Q: What does SCAN give for tetragonal SrRh₄P₃ (P4/mmm) (shear strain of +3.6% between the [110] and [001] directions)?
A: The density of states within about 0.2 eV of the Fermi level is 0.326 states/eV per atom.

Task: estimate the r²SCAN result for tetragonal Y₂Ni₃ZnGe₄ (P4̄m2) (under an applied pressure of 12 GPa).
Answer: volume 15 Å³ per atom

Task: estimate the r2SCAN+rVV10 result for orthorhombic AgSbO₂ (Pma2).
Answer: onset of strong absorption (10 per μm) 2.574 eV, reflectance at 589 nm 22.88 %, refractive index at 589 nm 2.830, extinction coefficient at 589 nm 0.091, refractive index at 193 nm 1.899 and extinction coefficient at 193 nm 1.257

Task: estimate the r²SCAN result for monoclinic Ca₃MgMo₄O₁₆ (C2).
Answer: energy of formation -2.7 eV per atom

Task: estimate the rigid-ion Morse (force field) result for Ruddlesden-Popper Ca₃Ti₂O₇ ((001) plane strained biaxially by +1.5%, remaining dimensions unchanged).
Answer: energy relative to the unstrained cell 6.055 meV/atom and mean in-plane stress, positive in tension 5.194 GPa

Task: estimate the GLLB-SC result for tetragonal CaInAlSe₄ (I4̄).
Answer: mean electron mass 0.35 electron masses

Task: estimate the optB88-vdW result for trigonal Au₅Ag₄Sb (P3m1) (under an applied pressure of 16 GPa).
Answer: density of states within about 0.2 eV of the Fermi level 0.253 states/eV per atom

Q: What does r2SCAN+D3(BJ) give for rhombohedral SbGaSe₂Te (R3m) (under an applied pressure of 8 GPa)?
A: The lattice constant a is 3.813 Å, the lattice constant c is 53.71 Å, the density is 7.028 g/cm³ and the mean distance to the nearest neighbour is 2.704 Å.

Task: estimate the rev-vdW-DF2 result for trigonal TiSnPtS₆ (P3m1) ((0001) biaxial strain, ε = +0.8%).
Answer: energy relative to the unstrained cell 1.318 meV/atom and mean in-plane stress, positive in tension 1.316 GPa

Q: What does PBEsol give for monoclinic FrAuCu₂S₂ (C2/m)?
A: The lattice constant a is 9.830 Å, the lattice constant b is 5.286 Å, the lattice constant c is 6.450 Å, the density is 6.056 g/cm³, the mean distance to the nearest neighbour is 2.419 Å and the β of the conventional cell is 90.31 °.

Task: estimate the PBEsol+SOC result for tetragonal LaCuNb₂O₇Cl (P4/mmm).
Answer: net moment 0.0 μB per atom

Q: What does PBEsol give for Ti3GaN (Cmcm)?
A: The volume is 13 Å³ per atom.